Calculated properties

formula  system  method  remark  initial-state ΔBE(O 1s) vs. the O mean in the defect-free film [eV]  initial-state O 1s core-level shift (CLS) from the same atom's binding energy in the pristine structure [eV]
melt-quenched amorphous InGaZnO₄ (quench rate 3 K/ps)  O atom (bonded to 2 In and 2 Ga; 2.87 Å from the defect) at an O vacancy (charge 0; the missing O was bonded to 3 In and 1 Zn; nearest metals Zn at 1.7 Å, In at 1.8 Å, In at 2.6 Å, In at 3.1 Å and In at 3.3 Å)  r2SCAN meta-GGA  not checked against measurements; a learned potential made the glass; with the core hole its sign may differ  -0.33  -0.14